| Formula | System | Theory | Remark | s contribution to the local spin moment in the PAW sphere [electrons] | p-electron spin moment of the atom within its PAW sphere [electrons] | d-projected spin population within the atomic PAW sphere [electrons] |
|---|---|---|---|---|---|---|
| a-InGaZnO4 at a low density of 4.75 g/cm³ | In atom (neighbours O at 2.09, 2.18, 2.19, 2.34, 2.34 and 2.40 Å; nearest metal Ga at 2.99 Å; 5.04 Å from the defect) at an O vacancy (charge +1; the missing O was bonded to 2 In and 1 Zn; nearest metals In at 2.1 Å, Zn at 2.5 Å, In at 2.5 Å, Ga at 3.1 Å and Ga at 3.6 Å) | r2SCAN | a learned potential made the glass; this form is never the stable one in HSE06 | 0.008 | 0.006 | 0.001 |